DFT results

TaV₂ intermetallic in #141, ε_biaxial = -1.5%, strain plane (001) | GGA-PBE (remark: doubtful: the average over energy may be far from the value at the Fermi level itself, and can even change the other way) | average DOS within approximately ±0.4 eV of the Fermi level 0.977 states/eV per atom
hcp hafnium metal | GGA-PBE | average DOS within approximately ±0.4 eV of the Fermi level 0.913 states/eV per atom
NaLiHg in P-6m2, In substituting for Li, 1 in 12 | PBE+D3(BJ) | average DOS within approximately ±0.4 eV of the Fermi level 0.443 states/eV per atom
tin bismuth selenide SnBi₂Se₃ in #71 | GGA-PBEsol | average DOS within approximately ±0.4 eV of the Fermi level 0.471 states/eV per atom